We ran r²SCAN ΔSCF on r²SCAN+rVV10 geometries on a surface Mo atom (bonded to 10 Mo, and to 2 C of the adsorbate; level with the adsorbate-free surface's top heavy atom; one of 2 alike) beside intact adsorbed pyrrole on pristine molybdenum (110) substrate (surface coverage 0.89 nm⁻²) (remark: its lab check passed, but had no case like this) and found that its Fermi-referenced Mo 3d5/2 XPS binding energy calibrated to a single measured peak is 227.55 eV, its ΔEB(Mo 3d5/2) relative to the substrate line is -0.35 eV, its initial-state part of BE(Mo 3d5/2) − BE(substrate Mo 3d5/2) is -0.30 eV and its core-hole screening contribution to the Mo 3d5/2 BE shift relative to the substrate signal is -0.05 eV.